Compound, Space group, Method, Result
Ag2BiGaS4, Pmn21, r²SCAN, mean Ag Bader volume 22.2 Å^3; mean Bi Bader volume 26.3 Å^3; mean Ga Bader volume 12.6 Å^3; mean S Bader volume 27.2 Å^3
platinum zinc silicide Pt₃ZnSi₅, C2/c, r²SCAN, shear modulus G 29.7 GPa; E-modulus 84.0 GPa; transverse contraction ratio 0.41; ρ_calc 9.15 g/cm³; bulk modulus B 164 GPa; A_U 1.0
TiTeS, P3m1, r²SCAN+rVV10, shear modulus G 21.6 GPa; E-modulus 53.3 GPa; transverse contraction ratio 0.23; ρ_calc 4.90 g/cm³; bulk modulus B 28.8 GPa; A_U 2.5
SrPtCu₂ intermetallic, R3m, r²SCAN, volume-specific absorption cross-section σ_abs/V of a small sphere in H₂O (400–700 nm) 21 μm²/μm³; volume-specific absorption cross-section σ_abs/V of a small sphere in H₂O (700–1350 nm) 9.1 μm²/μm³